Simulation summary

amorphous SiO2 with 4.1 OH per 100 Å² of surface, reaction [C11H19O2]* + Ru(EtCp)2 → EtCp* + [C11H19O2]Ru(EtCp) (Ru(EtCp)2 = bis(ethylcyclopentadienyl)ruthenium) at a full inhibitor layer of 2,2,6,6-tetramethyl-3,5-heptanedione (enol) (bound by Hthd + OH* → C11H19O2* + H2O; 1.4 per nm²), at a gas pressure of 10 Pa, in a 1.45 nm² simulation cell by transition-state theory on optB88-vdW//r2SCAN+rVV10 (remark: not checked against measurements; a structure isn't fully relaxed; from a constrained structure, not a true saddle; one patch of a glass that a learned potential made; the reference layer relaxed to a lower form; the slab has a lower form; with estimated vibrations) => log10(k/s⁻¹) from the adsorbed state at 250 °C -65.8
amorphous Si3N4 with 4.3 NH2 and 4.3 NH per nm², reaction N-H* + Ta(NtBu)(NMe2)3 → N-Ta(NHtBu)(NMe2)3* (Ta(NtBu)(NMe2)3 = (tert-butylimido)tris(dimethylamido)tantalum), 1.16 nm² cell, gas at 10 Pa by transition-state theory on HSE06-D3(BJ)//r2SCAN+rVV10 (remark: r2SCAN+rVV10 missed its lab check on sticking probabilities; crowded by its periodic images; its edge-sharing tetrahedra may be unusually reactive; one patch of a glass that a learned potential made; the slab has a lower form; with estimated vibrations) => log10(k/s⁻¹) from the adsorbed state at 250 °C 5.0